DFT results

We ran DD-r2SCAN on the point defect N(O) in m-HfO2 (O site with 3 Hf ligands, mean bond length 2.08 Å, net spin moment 1 μB when the charge is +4 and 0 μB when it is +3, metastable geometry at charge +4) (remark: it has rearranged away from the named sites; one charge is never the lowest (negative U); such values missed their lab check) and found that its Franck–Condon shift dFC in charge state +4, from the geometry of charge state +3 is 1.44 eV, its Huang-Rhys parameter for charge state +4, from the relaxed geometry of charge state +3 is 35, its effective phonon frequency ħΩ for charge state +4 in the +4/+3 configuration coordinate diagram is 36 meV, its Franck–Condon shift dFC in charge state +3, from the geometry of charge state +4 is 1.44 eV, its Huang-Rhys parameter for charge state +3, from the relaxed geometry of charge state +4 is 37 and its effective phonon frequency ħΩ for charge state +3 in the +4/+3 configuration coordinate diagram is 34 meV.
We ran r²SCAN on the point defect Ta(Ge) in diamond-cubic Ge (μ_tot(q = 0) = 1 μB, μ_tot(q = -1) = 2 μB) (remark: such values missed their lab check) and found that its Franck–Condon shift dFC in charge state 0, from the geometry of charge state -1 is 0.03 eV, its Huang-Rhys parameter for charge state 0, from the relaxed geometry of charge state -1 is 1.9, its effective phonon frequency ħΩ for charge state 0 in the 0/-1 configuration coordinate diagram is 15 meV, its Franck–Condon shift dFC in charge state -1, from the geometry of charge state 0 is 0.03 eV, its Huang-Rhys parameter for charge state -1, from the relaxed geometry of charge state 0 is 1.9 and its effective phonon frequency ħΩ for charge state -1 in the 0/-1 configuration coordinate diagram is 15 meV.
We ran HISS on the H(i)-As(Si) complex in alpha-quartz SiO2 (μ_tot(q = +2) = 0 μB, μ_tot(q = +1) = 1 μB) (remark: it has rearranged away from the named sites; one charge is never the lowest (negative U); the pair isn't bound at some charges; such values missed their lab check) and found that its Franck–Condon shift dFC in charge state +2, from the geometry of charge state +1 is 3.77 eV and its Franck–Condon shift dFC in charge state +1, from the geometry of charge state +2 is 3.47 eV.
When the point defect S(O) in alpha-Al2O3 (space group R-3c, no. 167) (μ_tot(q = +5) = 1 μB, μ_tot(q = +4) = 0 μB) is calculated with HSE06 (remark: it has rearranged away from the named sites; an unsure charge correction; such values missed their lab check), the Franck–Condon shift dFC in charge state +5, from the geometry of charge state +4 is 1.48 eV, the Huang-Rhys parameter for charge state +5, from the relaxed geometry of charge state +4 is 31, the effective phonon frequency ħΩ for charge state +5 in the +5/+4 configuration coordinate diagram is 40 meV, the Franck–Condon shift dFC in charge state +4, from the geometry of charge state +5 is 1.49 eV, the Huang-Rhys parameter for charge state +4, from the relaxed geometry of charge state +5 is 24 and the effective phonon frequency ħΩ for charge state +4 in the +5/+4 configuration coordinate diagram is 54 meV.
When a vacancy of Si in Si2N2O (space group Cmc21) (net spin 0 μB at charge -2 and 1 μB at charge -3, in a metastable form at charge -2) is calculated with HISS (remark: a lower electronic state was found; such values missed their lab check), the Franck–Condon shift dFC in charge state -2, from the geometry of charge state -3 is 2.47 eV and the Franck–Condon shift dFC in charge state -3, from the geometry of charge state -2 is 4.29 eV.
When the point defect Si(i) in beta-Si3N4 (space group P63/m, no. 176) (μ_tot(q = +1) = 1 μB, μ_tot(q = 0) = 0 μB) is calculated with HSE06 (remark: the spin is unsure; such values missed their lab check), the Franck–Condon shift dFC in charge state +1, from the geometry of charge state 0 is 1.18 eV, the Huang-Rhys parameter for charge state +1, from the relaxed geometry of charge state 0 is 30, the effective phonon frequency ħΩ for charge state +1 in the +1/0 configuration coordinate diagram is 34 meV, the Franck–Condon shift dFC in charge state 0, from the geometry of charge state +1 is 0.75 eV, the Huang-Rhys parameter for charge state 0, from the relaxed geometry of charge state +1 is 16 and the effective phonon frequency ħΩ for charge state 0 in the +1/0 configuration coordinate diagram is 39 meV.
We ran DD-r2SCAN on the point defect Os(i) in diamond cubic Si (μ_tot(q = +1) = 1 μB, μ_tot(q = 0) = 2 μB) (remark: such values missed their lab check) and found that its Franck–Condon shift dFC in charge state +1, from the geometry of charge state 0 is 0.02 eV, its Huang-Rhys parameter for charge state +1, from the relaxed geometry of charge state 0 is 0.93, its effective phonon frequency ħΩ for charge state +1 in the +1/0 configuration coordinate diagram is 23 meV, its Franck–Condon shift dFC in charge state 0, from the geometry of charge state +1 is 0.02 eV, its Huang-Rhys parameter for charge state 0, from the relaxed geometry of charge state +1 is 0.93 and its effective phonon frequency ħΩ for charge state 0 in the +1/0 configuration coordinate diagram is 23 meV.
We ran HSE06 on the point defect Sc(Si) in 4H-SiC (at the k site of Si, total magnetic moment 1 μ_B for q = 0 and 0 μ_B for q = -1) (remark: such values missed their lab check) and found that its Franck–Condon shift dFC in charge state 0, from the geometry of charge state -1 is 0.34 eV, its Huang-Rhys parameter for charge state 0, from the relaxed geometry of charge state -1 is 6.2, its effective phonon frequency ħΩ for charge state 0 in the 0/-1 configuration coordinate diagram is 47 meV, its Franck–Condon shift dFC in charge state -1, from the geometry of charge state 0 is 0.44 eV, its Huang-Rhys parameter for charge state -1, from the relaxed geometry of charge state 0 is 7.7 and its effective phonon frequency ħΩ for charge state -1 in the 0/-1 configuration coordinate diagram is 51 meV.
We ran DD-r2SCAN on the point defect Fe(Ga) in wurtzite GaN (space group P63mc, no. 186) (μ_tot(q = 0) = 5 μB, μ_tot(q = -1) = 4 μB) (remark: this level is far from its measurements; such values missed their lab check) and found that its Franck–Condon shift dFC in charge state 0, from the geometry of charge state -1 is 0.57 eV, its Huang-Rhys parameter for charge state 0, from the relaxed geometry of charge state -1 is 7.8, its effective phonon frequency ħΩ for charge state 0 in the 0/-1 configuration coordinate diagram is 68 meV, its Franck–Condon shift dFC in charge state -1, from the geometry of charge state 0 is 0.55 eV, its Huang-Rhys parameter for charge state -1, from the relaxed geometry of charge state 0 is 7.8 and its effective phonon frequency ħΩ for charge state -1 in the 0/-1 configuration coordinate diagram is 64 meV.
When the V(O)-N(O) complex in InGaZnO4 (space group P2/m, no. 10) (cation-ordered, O sites with 2 Ga + 2 Zn (mean 2.03 Å) and 3 In + 1 Zn (mean 2.12 Å) neighbours, moment 0 μB in charge state +3 and 1 μB in charge state +2) is calculated with DD-r2SCAN (remark: one charge is never the lowest (negative U); a lower electronic state was found; the pair isn't bound at some charges; from an extrapolated curve; such values missed their lab check), the Franck–Condon shift dFC in charge state +2, from the geometry of charge state +3 is 5.98 eV.
We ran DD-r2SCAN on the point defect F(i) in monoclinic ZrO2 (space group P21/c, no. 14) (spin state with total moment 1 μB for defect charge 0 and 0 μB for defect charge -1, metastable form of the defect at charge -1) (remark: such values missed their lab check) and found that its Franck–Condon shift dFC in charge state 0, from the geometry of charge state -1 is 1.59 eV, its Huang-Rhys parameter for charge state 0, from the relaxed geometry of charge state -1 is 45, its effective phonon frequency ħΩ for charge state 0 in the 0/-1 configuration coordinate diagram is 31 meV, its Franck–Condon shift dFC in charge state -1, from the geometry of charge state 0 is 1.87 eV, its Huang-Rhys parameter for charge state -1, from the relaxed geometry of charge state 0 is 49 and its effective phonon frequency ħΩ for charge state -1 in the 0/-1 configuration coordinate diagram is 35 meV.
When the point defect P(Si) in hafnon (HfSiO4) (μ_tot(q = -2) = 1 μB, μ_tot(q = -3) = 0 μB) is calculated with r²SCAN (remark: one charge is never the lowest (negative U); it has rearranged away from the named sites; such values missed their lab check), the Franck–Condon shift dFC in charge state -2, from the geometry of charge state -3 is 2.07 eV and the Franck–Condon shift dFC in charge state -3, from the geometry of charge state -2 is 1.77 eV.
When the point defect As(O) in monoclinic Ga2O3 (O site with 3 Ga ligands, mean bond length 1.91 Å, net spin moment 0 μB when the charge is +3 and 1 μB when it is +2, metastable geometry at charge +3) is calculated with r²SCAN (remark: it has rearranged away from the named sites; one charge is never the lowest (negative U); such values missed their lab check), the Franck–Condon shift dFC in charge state +3, from the geometry of charge state +2 is 1.71 eV, the Huang-Rhys parameter for charge state +3, from the relaxed geometry of charge state +2 is 37, the effective phonon frequency ħΩ for charge state +3 in the +3/+2 configuration coordinate diagram is 42 meV and the effective phonon frequency ħΩ for charge state +2 in the +3/+2 configuration coordinate diagram is 27 meV.